- Q³ α-cristobalite SiO2(101) surface (4.9 SiOH nm⁻²), band of the wag of SiH2 bonded to N and O (mixed with the C-C stretch of CH3 bonded to C; one mode per cell) at the reacting site after the step O-SiMe3* + SiH2(NEt2)2 → O-SiH2(NEt2)* + SiMe3(NEt2) (earlier: SiMe3(NMe2) binds at O-H and loses NMe2 as HNMe2), 1.6 nm² surface cell: rev-vdW-DF2 (remark: not checked against measurements; the product may have lower forms) infrared intensity (per cell, field normal to the surface) 3.0 km/mol
- a-InGaZnO4 surface at a coverage of 6.9 OH/nm², band of the bend of OH bonded to In and Zn (the lower in wavenumber of 2 such; one mode per cell) at the reacting site after the step O-H* + O-AlMe2* → (O)2AlMe* + CH4 (earlier: AlMe3 monomer binds at O-H and loses Me as CH4), 1.2 nm² surface cell: DFT (PBEsol) (remark: not checked against measurements; one small patch, and a learned potential made the glass; another conformer than in r2SCAN+rVV10; the product may have lower forms; less sure, as it couples to atoms that were held) infrared intensity (per cell, field normal to the surface) 15 km/mol
- otherwise H-covered Si(001)-2×1, band of the Ge-Si stretch of SiH3 bonded to Ge (mixed with the motion of the slab's own bonds; one mode per cell) at the reacting site after the step SiH3CH3(g) → SiH3* + CH3* (at the two atoms of one dimer (bare Si and bare Ge)), 2.4 nm² cell: DFT (PBEsol) (remark: not checked against measurements; the product may have lower forms; less sure, as it couples to atoms that were held) infrared intensity (per cell, field normal to the surface) 0.0 km/mol